crystal & space group & method & electron effective mass [m0] \\
\hline
HgK2Cl2F2 & I4/mmm & r2SCAN meta-GGA & 0.62 \\
HgAl2O(BO3)2 & R32 & r2SCAN+rVV10 & 0.78 \\
Zn2MgF6 & P-31m & r2SCAN+rVV10 & 0.51 \\
AlTlF6 & P2_1/c & r2SCAN+rVV10 & 0.73 \\
lead metastannate & R-3 & r2SCAN+rVV10 & 1.19 \\
BiICl2 & P-1 & r2SCAN meta-GGA & 0.97 \\
lithium hexafluoroplumbate(IV) & P-31m & r2SCAN+rVV10 & 0.92 \\
thallium hexachlorostannate & Fm-3m & r2SCAN+rVV10 & 0.45 \\